crystal, symmetry, system, theory, remark, result
Cs₂K₂OAt₂, "I4/mmm, tetragonal", -, HSE12s+SOC, -, calculated band gap 2.40 eV
InGa3NAs3, Pm, -, DFT (r2SCAN), -, minimum distance from As to its nearest neighbors 2.408 Å; first-shell As bond distance (max.) 2.657 Å
Ca₃MgCu₂, "P4/mmm, tetragonal", +0.5% biaxial strain parallel to (100), BEEF-vdW, -, average volume per atom 26.3 A^3/atom
Sr3InO, Pm-3m, on the lattice of Ba3InO, DFT (r2SCAN), -, density of states N(E) averaged over approximately EF ± 0.2 eV 0.761 states/eV per atom
SrCuGa₃, "I4mm, tetragonal", -, rSCAN, doubtful: the cell isn't fully relaxed, formation enthalpy -0.42 eV atom⁻¹
ordered Ge₀.₅Si₀.₅C, "R3m, rhombohedral", using the TiSiC₂ cell parameters, hybrid DFT (HSE06), -, calculated band gap 2.18 eV
Pd₃S₂, "R32, rhombohedral", -, r2SCAN-L, -, calculated band gap 0.00 eV
In₃BN₂P₂, "P4̄m2, tetragonal", -, r2SCAN-L, -, density of states N(E) averaged over approximately EF ± 0.2 eV 0.107 states/eV per atom
LuRhH₆, "R3̄m, rhombohedral", -, DFT (PBEsol), -, harmonic mean of the directional hole effective masses 0.196 m0; polycrystalline shear modulus in the Voigt-Reuss-Hill approximation 50.17 GPa; E_VRH 126.8 GPa; single-crystal elastic constant C11 179.1 GPa; single-crystal elastic constant C12 49.10 GPa
CsAuF₆, "R3̄, rhombohedral", "-3% biaxial strain parallel to (101̄0), zero out-of-plane strain", DFT (r2SCAN), -, average distance from each atom to its closest neighbor 2.048 Å; minimum distance from F to its nearest neighbors 1.909 Å; first-shell F bond distance (max.) 1.910 Å
YGa2AlN4, Pmm2, -, r2SCAN+D3(BJ), -, average volume per atom 12.4 A^3/atom
CoNiAgAl, "Pmm2, orthorhombic", -, DFT (r2SCAN), -, crystal density 7.935 g/cm³; average distance from each atom to its closest neighbor 2.548 Å; cell parameter a 2.755 Å; b-axis length 4.240 Å; unit-cell parameter c 4.524 Å; mean Al-site bond distance (CN = 12) 2.638 Å
3R-WS2, R3m, +4.5% biaxial strain in the (0001) plane, rev-vdW-DF2, -, energy relative to the unstrained structure 59.46 meV/atom; average in-plane stress (tensile positive) 11.19 GPa
In3GaP3Sb, R3m, +3% uniaxial strain along [1-100], r2SCAN+SOC, -, energy relative to the unstrained structure 6.782 meV/atom; uniaxial stress (tension positive) 2.757 GPa
Cu₂HgSiS₄, "Pc, monoclinic", "+1.5% shear, axes [001] and [010]", CAM-B3LYP, -, calculated lowest direct bandgap 4.774 eV
ScAgCuMg, "F4̄3m, cubic", -, hybrid DFT (HSE06), -, calculated band gap 0.00 eV